Compound, Space group, System, Theory, Result
dialuminium titanium pentaoxide, Pnnm, +2% (010) biaxial strain, DFT (r2SCAN), CBM effective mass 2.33 m0
Ca2PdIr3Ge2P2, C2, -, DFT (r2SCAN), density 9.409 g cm⁻³; mean nearest-neighbor separation 2.543 Å; unit-cell edge length a 5.805 Å; cell parameter along the b axis 10.15 Å; c 5.814 Å; β angle of the conventional unit cell 90.51 °